Simulation summary

Formula  Space group  Functional  Result
InGa2PAs2  Cm  PET-OMAD-S (machine-learned potential)  shear modulus (Hill average) 33.17 GPa; Young's modulus (Hill average) 84.84 GPa; Poisson's ratio (Hill average) 0.279; Vickers hardness (empirical estimate) 5.009 GPa; longitudinal speed of sound in a polycrystal 4.592 km/s; transverse speed of sound in a polycrystal 2.543 km/s
AgMg2GaSe4  I-42m, tetragonal  PET-OMat-S (machine-learned potential)  shear modulus (Hill average) 15.55 GPa; Young's modulus (Hill average) 41.98 GPa; elastic constant C11 60.18 GPa; elastic constant C12 39.93 GPa; elastic constant C13 40.56 GPa; elastic constant C33 56.41 GPa
HfZr2TiN4  Pmmm, orthorhombic  SevenNet-0 (machine-learned potential)  shear modulus (Hill average) 100.4 GPa; Young's modulus (Hill average) 267.9 GPa; Poisson's ratio (Hill average) 0.334; longitudinal speed of sound in a polycrystal 6.957 km/s; transverse speed of sound in a polycrystal 3.471 km/s; elastic Debye temperature 512.5 K
LiSrSb  P4/nmm  DFT (LDA)  shear modulus (Hill average) 27.38 GPa; Young's modulus (Hill average) 66.64 GPa; elastic constant C11 84.55 GPa; elastic constant C12 15.30 GPa; elastic constant C13 26.13 GPa
VRhCo4  F-43m, cubic  MACE-MPA-0 (machine-learned potential)  shear modulus (Hill average) 98.99 GPa; Young's modulus (Hill average) 259.1 GPa; elastic constant C11 343.4 GPa; elastic constant C12 166.8 GPa; elastic constant C44 106.8 GPa; Poisson's ratio (Hill average) 0.309
Ba2TeCl2  P-3m1  WC  shear modulus (Hill average) 14.29 GPa; Young's modulus (Hill average) 37.40 GPa; elastic constant C11 49.48 GPa; elastic constant C12 24.70 GPa; elastic constant C13 25.13 GPa
Al2GaPO7  Cm, monoclinic  DFT-PBEsol  shear modulus (Hill average) 76.01 GPa; Young's modulus (Hill average) 198.8 GPa; highest zone-centre vibration of the computed cell 1152 cm⁻¹; energy of mixing from Al3PO7 and Ga3PO7 in the R3m structure 1.975 meV/atom; Poisson's ratio (Hill average) 0.308; longitudinal speed of sound in a polycrystal 8.450 km/s
CuGa3As2Se2  P-4m2  PET-OMAD-S (machine-learned potential)  shear modulus (Hill average) 30.98 GPa; Young's modulus (Hill average) 80.14 GPa; elastic constant C11 114.2 GPa; elastic constant C12 29.25 GPa; elastic constant C13 51.72 GPa; elastic constant C33 88.48 GPa
Co3Al2Si  P4/mmm, tetragonal  SevenNet-0 (machine-learned potential)  shear modulus (Hill average) 73.08 GPa; Young's modulus (Hill average) 194.9 GPa; elastic constant C11 247.5 GPa; elastic constant C12 172.8 GPa; elastic constant C13 167.3 GPa; elastic constant C33 248.0 GPa
Mg2CdZnO4  R-3m  PET-OMat-S (machine-learned potential)  shear modulus (Hill average) 71.07 GPa; Young's modulus (Hill average) 183.5 GPa; elastic constant C11 258.4 GPa; elastic constant C12 99.17 GPa; elastic constant C13 81.56 GPa; elastic constant C33 275.1 GPa
Co8Al3C  P422, tetragonal  PET-OMat-S (machine-learned potential)  shear modulus (Hill average) 28.45 GPa; Young's modulus (Hill average) 80.15 GPa; elastic constant C11 212.6 GPa; elastic constant C12 174.0 GPa; elastic constant C13 108.9 GPa; elastic constant C33 159.8 GPa
magnesium hexafluorosilicate  Fm-3m, cubic  N12  shear modulus (Hill average) 52.88 GPa; Young's modulus (Hill average) 133.7 GPa; elastic constant C11 223.2 GPa; elastic constant C12 30.16 GPa; elastic constant C44 34.51 GPa
BiSO  I4/mmm, tetragonal  SevenNet-0 (machine-learned potential)  shear modulus (Hill average) 20.00 GPa; Young's modulus (Hill average) 55.62 GPa; elastic constant C11 131.5 GPa; elastic constant C12 88.04 GPa; elastic constant C13 60.70 GPa; elastic constant C33 99.02 GPa
Pb4AsSbBr2  P2/m, monoclinic  DFT-PBEsol  shear modulus (Hill average) 18.96 GPa; Young's modulus (Hill average) 49.04 GPa; Poisson's ratio (Hill average) 0.293; longitudinal speed of sound in a polycrystal 2.860 km/s; transverse speed of sound in a polycrystal 1.548 km/s; elastic Debye temperature 163.6 K
Ba2GaSi  Amm2  SevenNet-0 (machine-learned potential)  shear modulus (Hill average) 10.18 GPa; Young's modulus (Hill average) 26.80 GPa; Poisson's ratio (Hill average) 0.316; longitudinal speed of sound in a polycrystal 2.881 km/s; transverse speed of sound in a polycrystal 1.494 km/s; elastic Debye temperature 153.8 K
Sc3Zr  Pmm2, orthorhombic  PET-OMAD-S (machine-learned potential)  shear modulus (Hill average) 30.51 GPa; Young's modulus (Hill average) 77.80 GPa; Poisson's ratio (Hill average) 0.275; longitudinal speed of sound in a polycrystal 4.915 km/s; transverse speed of sound in a polycrystal 2.738 km/s; elastic Debye temperature 318.9 K
In3PAsSb  Cm, monoclinic  DFT-PBEsol  shear modulus (Hill average) 25.78 GPa; Young's modulus (Hill average) 66.65 GPa; Poisson's ratio (Hill average) 0.293; Vickers hardness (empirical estimate) 3.892 GPa; longitudinal speed of sound in a polycrystal 4.028 km/s; transverse speed of sound in a polycrystal 2.180 km/s
Ba2CaSnTe4  P2/m, monoclinic  SevenNet-l3i5 (machine-learned potential)  shear modulus (Hill average) 15.20 GPa; Young's modulus (Hill average) 39.09 GPa; Poisson's ratio (Hill average) 0.286; longitudinal speed of sound in a polycrystal 3.162 km/s; transverse speed of sound in a polycrystal 1.732 km/s; elastic Debye temperature 170.0 K
Ta4W3  P6/mmm  SevenNet-l3i5 (machine-learned potential)  shear modulus (Hill average) 41.59 GPa; Young's modulus (Hill average) 117.5 GPa; elastic constant C11 316.9 GPa; elastic constant C12 216.2 GPa; elastic constant C13 168.9 GPa; elastic constant C33 285.5 GPa
Nb3W3Mo3MnFe2  Imm2, orthorhombic  SevenNet-0 (machine-learned potential)  shear modulus (Hill average) 40.63 GPa; Young's modulus (Hill average) 115.1 GPa; highest zone-centre vibration of the computed cell 230.7 cm⁻¹; energy of mixing from NbWMoMn and NbWMoFe in the F-43m structure -9.302 meV/atom; Poisson's ratio (Hill average) 0.416; longitudinal speed of sound in a polycrystal 4.940 km/s
MgZnSeTe  Cc  PET-OMat-S (machine-learned potential)  shear modulus (Hill average) 18.60 GPa; Young's modulus (Hill average) 48.83 GPa; highest zone-centre vibration of the computed cell 276.1 cm⁻¹; energy of mixing from Zn2SeTe and Mg2SeTe in the I-42d structure 8.151 meV/atom; Poisson's ratio (Hill average) 0.312; longitudinal speed of sound in a polycrystal 3.972 km/s
Cs2KNaOI2  Immm, orthorhombic  MACE-MPA-0 (machine-learned potential)  shear modulus (Hill average) 6.01 GPa; Young's modulus (Hill average) 15.71 GPa; highest zone-centre vibration of the computed cell 248.3 cm⁻¹; Poisson's ratio (Hill average) 0.307; longitudinal speed of sound in a polycrystal 2.408 km/s; transverse speed of sound in a polycrystal 1.272 km/s
MgCdZnSe3  R3m, rhombohedral  SevenNet-l3i5+D3(BJ) (machine-learned potential)  shear modulus (Hill average) 13.90 GPa; Young's modulus (Hill average) 38.23 GPa; elastic constant C11 68.52 GPa; elastic constant C12 42.25 GPa; elastic constant C13 37.60 GPa; elastic constant C33 90.53 GPa
SrCa2Ag  P4mm  PET-OMat-S (machine-learned potential)  shear modulus (Hill average) 9.82 GPa; Young's modulus (Hill average) 25.14 GPa; elastic constant C11 36.23 GPa; elastic constant C12 9.15 GPa; elastic constant C13 14.10 GPa; elastic constant C33 25.34 GPa